Simulation summary

titanium-doped HfO2 in the polar Pca2_1 phase, Ti on 6.25% of cation sites, (111) layer biaxially strained by +3%, one Hf30Ti2O64 quasirandom cell, no configurational averaging / DFT (LDA) (remark: not checked against measurements) / theoretical band gap (counting any defect levels) 2.97 eV
polar orthorhombic (Pca21) Hf0.5Zr0.5O2 with La on 6.25% of the cation sites and compensating vacancies on 1.56% of the O sites, (111) film at 0% biaxial strain, one quasi-random Hf15Zr15La2O63 cell, lowest unconstrained path found for polarization reversal in 32 formula units / HSE06 on r²SCAN+rVV10 geometries / theoretical band gap (at the transition state) 5.23 eV